Simulation summary

compound & space group & functional & incompressibility [GPa] \\
\hline
trigonal TaNb2Mn8Al & P3m1 & r2SCAN & 98 \\
C11H9CuN2O6P & P-1 & r²SCAN+rVV10 & 18 \\
monoclinic C26H39Cl2N2O4Sc & C2 & r²SCAN+rVV10 & 12 \\
monoclinic AgTe & C2/m & r²SCAN+rVV10 & 40 \\